Calculated properties

In4 S1 Se1 Te2 [Pm], two-dimensional (2D) nanosheet, thickness 1 layer; PBE+D3(BJ); mean distance to the nearest neighbour: 2.669 Å; height between the outermost atoms: 5.774 Å; lattice constant a: 4.141 Å; lattice constant b: 7.120 Å
InGa2Al2Sb5 [R3m]; DFT (PBE); lattice constant a: 4.460 Å; lattice constant c: 54.64 Å
rutile HfO2 [P42/mnm], (100) surface, 12.0 Å film; DFT (r2SCAN); ionization energy: 8.02 eV
(11-20)-oriented CuPt-type GaAs0.5Sb0.5 surface, 6.2 Å thick; DFT (PBE); ionization energy: 4.63 eV